DFT results

Q: What does DFT (PBEsol) give for Al7AuLa2 (P4mm, #99)?
A: The bulk modulus K is 83 GPa.

Task: estimate the MACE-MPA-0 (machine-learned potential) result for OS5Zn6 (Pm, #6).
Answer: bulk modulus K 71 GPa

Task: estimate the PET-OMAD-S (machine-learned potential) result for CsI3Na2 (P-3m1, #164).
Answer: bulk modulus K 13 GPa

Q: What does DFT (PBEsol) give for CaMg3N6P2 (P1, #1)?
A: The bulk modulus K is 148 GPa.

Q: What does rev-vdW-DF2 give for AlSbSiSe (P3m1)?
A: The bulk modulus K is 27 GPa.

Q: What does DFT (PBEsol) give for Ga3In2P3Se3 (Pmm2, #25)?
A: The bulk modulus K is 49 GPa.

Task: estimate the DFT (PBEsol) result for AgPtY2 (P4/mmm, #123).
Answer: bulk modulus K 95 GPa

Q: What does DFT (PBEsol) give for Ba2LaO6Ta (C2/m, #12)?
A: The bulk modulus K is 132 GPa.

Task: estimate the SevenNet-0 (machine-learned potential) result for AuBa2FeN (P4/mmm, #123).
Answer: bulk modulus K 32 GPa

Q: What does DFT (PBEsol) give for 3C-germanium carbide?
A: The bulk modulus K is 186 GPa.

Task: estimate the DFT (PBEsol) result for AgCuZn2 (I4/mmm, #139).
Answer: bulk modulus K 124 GPa

Task: estimate the MACE-MPA-0 (machine-learned potential) result for AsInO3 (R3m, #160).
Answer: bulk modulus K 78 GPa

Task: estimate the DFT (r2SCAN) result for BaHfN2 (P4/nmm).
Answer: bulk modulus K 114 GPa

Q: What does DFT (PBEsol) give for Co3PdRh (Cmmm, #65)?
A: The bulk modulus K is 232 GPa.

Task: estimate the DFT (PBEsol) result for AlIn2N4Sc (I-4, #82).
Answer: bulk modulus K 153 GPa

Task: estimate the PET-OMat-S (machine-learned potential) result for HfRu2Zr (P4/mmm, #123).
Answer: bulk modulus K 188 GPa

Task: estimate the DFT (PBEsol) result for InAl3P3Sb (R3m).
Answer: bulk modulus K 71 GPa

Q: What does DFT (PBEsol) give for AuBr3ClKRb (Pm, #6)?
A: The bulk modulus K is 12 GPa.

Task: estimate the DFT (PBEsol) result for Ta2HfSi3C6 (P3m1).
Answer: bulk modulus K 199 GPa

Q: What does hybrid DFT (HSE06) give for Al2La2S (R-3m, #166)?
A: The bulk modulus K is 69 GPa.

Task: estimate the DFT (PBEsol) result for Mo3NbTaW (Cmm2, #35).
Answer: bulk modulus K 256 GPa

Q: What does hybrid DFT (HSE06) give for SSbSc2 (R-3m, #166)?
A: The bulk modulus K is 86 GPa.

Q: What does DFT (PBEsol) give for IrRh7 (Fm-3m)?
A: The bulk modulus K is 308 GPa.

Q: What does DFT (PBEsol) give for KNaP2Zn2 (P-3m1, #164)?
A: The bulk modulus K is 44 GPa.